DFT results

compound & system & theory & remark & result \\
\hline
Si-terminated bare CoSi$_2$(111) surface (outermost trilayer Si-Co-Si) & surface Co atom (bonded to 7 Si, and to Ga of the adsorbate; 0.6 Å below the adsorbate-free surface's top heavy atom) beside reacted GaEt3 (split into C4H10Ga (on Co and Si) and C2H5 (on Si)), surface coverage 0.91 nm⁻² & PBEsol ΔSCF on r²SCAN+rVV10 geometries & its lab check passed, but had no case like this; other products may be lower & E$_B$(Co 2p3/2) − E$_B$(substrate Co 2p3/2) -0.21 eV \\
amorphous SiO$_2$ with 4.1 OH/nm² & inhibitor layer of (dimethylamino)dimethyl(3,3,3-trifluoropropyl)silane (bound by SiMe2(C2H4CF3)(NMe2) + H* → SiC5H10F3* + C2H7N), A = 1.45 nm², θ = 0.7 molecules nm⁻² & r²SCAN+rVV10 & one patch of a glass that a learned potential made; the slab has a lower form & mean silicon-oxygen bond length to the surface 1.65 Å; mean Bader (QTAIM) charge of a molecule's largest adsorbed fragment 0.87 e; shift in the slab cell's dipole moment on inhibitor coverage, relative to the uninhibited surface (positive end towards vacuum counted as positive) 0.06 e Å \\